Calculated properties

Crystal  Symmetry  Method  Remark  BeHg2Te3–BeHg2Se3 mixing energy (Cmc21 endmembers as reference) [meV per atom]
Be2Hg4Te5Se  Cm, monoclinic  DFT-LDA  doubtful: it includes the strain energy of another functional's geometry  1.631